DFT results

Si(100)-(2×1) surface with one NH₂ and one H per dimer (all NH₂ on the same side of the dimer row), etch step (*Si)2(*SiH)Si(NH2) + HF(g) + HF(g) → (*Si)(*SiH)SiF(NH2) + *SiH + HF(g) (HF breaking the Si-Si back bond, with a second HF as the proton's relay), 1.18 nm² slab model
functional: HSE06-D3(BJ)//r2SCAN+rVV10
remark: not checked against measurements; a better way to the gas may need less
desorption energy of the gaseous product: 0.36 eV

a-SiO₂ surface, OH coverage 4.1 nm⁻², etch step (*O)2Si(OH)2 + HF(g) + HF(g) → (*O)SiF(OH)2 + *OH + HF(g) (HF breaking the Si-O back bond, with a second HF as the proton's relay), at one SiO₄ unit with initial-state Si–O distances of 1.60, 1.63, 1.64 and 1.64 Å, lateral cell area 1.45 nm²
functional: r2SCAN+rVV10
remark: not checked against measurements; a better way to the gas may need less; one patch of a glass that a learned potential made; one site of one small amorphous model; the surface is metastable, as it has a lower form
desorption energy of the gaseous product: 0.33 eV

clean β-Ga₂O₃(010) surface, etch step *Ga + *OH + HCl(g) → *Ga-Cl + H2O(g) (HCl turning OH into H2O; once the site has reacted with 1 HCl), 1.37 nm² slab model
functional: rev-vdW-DF2//r2SCAN+rVV10
remark: not checked against measurements; includes a rearrangement after desorption; the surface is metastable, as it has a lower form
desorption energy of the gaseous product: 1.24 eV

fluorinated monoclinic HfO2(-111), with 18.3 F per nm², etch step *HfF4 + *O + HF(g) + HF(g) → *HfF4-F + *O-H + HF(g) (HF splitting its H-F bond over HfF4 and O, with a second HF as the proton's relay), at a site where one Hf atom starts bonded to O at 1.96, O at 1.98, O at 2.22, F at 2.01, F at 2.05, F at 2.14, F at 2.34 Å, 1.31 nm² cell
functional: rev-vdW-DF2//r2SCAN+rVV10
remark: not checked against measurements; a better way to the gas may need less; the product is barely a minimum; the surface is metastable, as it has a lower form
desorption energy of the gaseous product: 0.46 eV

amorphous Si3N4 with 4.3 NH2 and 4.3 NH per nm², etch step (*N)2(*NH)SiF + HF(g) + NH3(g) → (*N)(*NH)SiF2 + *NH + NH3(g) (HF breaking the Si-N back bond (to *N), with NH3 as the proton's relay), at the Si that starts bonded to F at 1.61, N at 1.70, N at 1.78 and N at 1.82 Å, whose 1.78 Å bond breaks, 1.16 nm² cell
functional: RPBE//r2SCAN+rVV10
remark: not checked against measurements; a better way to the gas may need less; its edge-sharing tetrahedra may be unusually reactive; one patch of a glass that a learned potential made; one site of one small amorphous model; other bonds change too; the surface is metastable, as it has a lower form
desorption energy of the gaseous product: -0.14 eV

4H-SiC(0001), with one H on each top Si atom, etch step (*C)3Si• + HF(g) → (*C)3SiF + H(g) (the dangling bond taking F from HF), 0.98 nm² cell
functional: rev-vdW-DF2//r2SCAN+rVV10
remark: not checked against measurements; includes a rearrangement after desorption; on the hexagonally stacked one of this polytype's two terraces
desorption energy of the gaseous product: -0.07 eV

WO₃(001) (monoclinic phase, bare surface), etch step *OH + *OH → *O + H2O(g) (H2O forming from OH and a neighbouring OH; once the site has reacted with 2 HF), A = 1.08 nm² per surface cell
functional: r2SCAN+rVV10
remark: not checked against measurements; a better way to the gas may need less
desorption energy of the gaseous product: 2.24 eV

Ti(0001) bearing 3.4 terrace I per nm², etch step *TiI + *I → TiI2(g) (the Ti is an adatom, and takes I from the terrace), A = 1.19 nm² per surface cell
functional: rev-vdW-DF2//r2SCAN+rVV10
remark: not checked against measurements; its electronic state is in doubt; r2SCAN+rVV10's magnetism here may be an artefact; the open-shell product is less sure; the product is barely a minimum
desorption energy of the gaseous product: 5.58 eV

TiN(111), with a full layer of NH in the places of the next N, reaction N-H* + Hf(NEtMe)4 → N-Hf(NEtMe)3* + HNEtMe (first ligand exchange), lateral cell area of 0.93 nm²
functional: RPBE//r2SCAN+rVV10
remark: not checked against measurements; includes a rearrangement after desorption
desorption energy of the gaseous product: -1.77 eV

otherwise clean Ge(001)-2×1 with one Ga atom at the other end of the first atom's dimer, reaction H* + H* → H2(g) (recombinative desorption) at neighbouring atoms of two dimers in one row (Ge-H and Ge-H), lateral cell area of 2.56 nm²
functional: HSE06-D3(BJ)//r2SCAN+rVV10
remark: not checked against measurements; includes a rearrangement after desorption
desorption energy of the gaseous product: -0.12 eV

(100) face of MgO with no preadsorbed species, etch step *Mg + *OH + HBr(g) → *Mg-Br + H2O(g) (HBr turning OH into H2O; once the site has reacted with 1 HBr), 1.41 nm² slab model
functional: rev-vdW-DF2//r2SCAN+rVV10
remark: not checked against measurements; includes a rearrangement after desorption
desorption energy of the gaseous product: 0.23 eV

hydroxylated α-Al2O3(0001), with 5.1 terminal OH and 5.1 bridging OH per nm², etch step *Al + *OH + HBr(g) → *Al-Br + H2O(g) (HBr turning OH into H2O), 1.37 nm² cell
functional: rev-vdW-DF2//r2SCAN+rVV10
remark: not checked against measurements; a better way to the gas may need less; other bonds change too
desorption energy of the gaseous product: 0.93 eV

GaN(0001) with 0.75 ML Cl (relative to top-layer Ga), ligand transfer Cl* + H(Me2amd) → Me2amd* + HCl (Me2amd = N,N'-dimethylacetamidinate), which hands Me2amd to a top Ga atom (originally bonded to 3 N and 2 Cl), A = 1.05 nm² per surface cell
functional: HSE06-D3(BJ)//r2SCAN+rVV10
remark: not checked against measurements; includes a rearrangement after desorption; the polar slab has an unscreened field
desorption energy of the gaseous product: -0.28 eV